Calculated properties

* NaLi2CrO4 [I-42m], at 5 gigapascals: MACE-MPA-0 (machine-learned potential) cell volume per atom 10.9 Å³/atom
* AgGaP2SeS5 [P1]: HSE06+D3 (remark: doubtful) harmonic average of the effective mass of holes over crystal directions 1.008 mₑ
* tetradymite-type Sb2SeTe2, -3% (11-20) biaxial strain, out-of-plane dimension fixed: vdW-DF-cx strain energy 18.26 meV per atom, average in-plane stress (tensile positive) -3.487 GPa
* VAg8 [I4/mmm], at the lattice parameters of VPt8: r²SCAN electronic DOS in a window of about ±0.2 eV centered on the Fermi energy 0.499 states/eV per atom, spin polarization P close to the Fermi level 37.12 %, largest on-site spin moment 2.670 μ_B
* Ag2ZnAlTe4 [Ama2]: HSE03 theoretical E_g 0.00 eV
* Sc4Tl4Te7Se [R3m]: PET-OMAD-S (machine-learned potential) arithmetic mean of the Voigt and Reuss shear moduli 18.00 GPa, modulus of elasticity (Hill average) 46.46 GPa, elastic modulus C11 56.56 GPa, elastic modulus C12 22.14 GPa, elastic modulus C13 27.38 GPa, elastic modulus C33 67.69 GPa
* TiCrN [P4/nmm]: HSE06 ΔH_f -0.87 eV per atom
* Ca4Sn3O10 [I4/mmm]: SCAN0 theoretical direct band gap 5.525 eV
* C5H4N2Se2 [P2_1/m], at 1.5 gigapascals: optPBE-vdW cell volume per atom 11.5 Å³/atom
* Y2MnPt9 [I4/mmm]: r²SCAN (remark: not the ground state) theoretical E_g 0.00 eV
* strontium indate [Ama2]: r2SCAN-L average electron effective mass 0.32 mₑ
* PbGe4S3Te2 [I4mm]: SevenNet-0 (machine-learned potential) lowest zone-center optical phonon frequency (negative if imaginary) -149.8 cm-1
* Cs4Pb2Cl4IBr3 [Amm2]: HSE06 average electron effective mass 0.33 mₑ
* MgCePt2P2 [P-3m1]: r²SCAN electronic DOS in a window of about ±0.2 eV centered on the Fermi energy 1.198 states/eV per atom
* Ca2AlGaSn2H2 [P3m1]: MACE-MPA-0 (machine-learned potential) lowest zone-center optical phonon frequency (negative if imaginary) 42.03 cm-1
* Mn4NO [I41md]: PBEsol (remark: not the ground state) electronic DOS in a window of about ±0.4 eV centered on the Fermi energy 0.958 states/eV per atom, spin polarization P close to the Fermi level 4.65 %, largest on-site spin moment 2.273 μ_B